First-principles data

Compound; Space group; Theory; Remark; HgS–ZnS mixing energy (P3221 endmembers as reference) [meV/atom]
Zn5HgS6; P1; r2SCAN+D3(BJ); doubtful: the cell and its end members may not have kept one structure; 29.73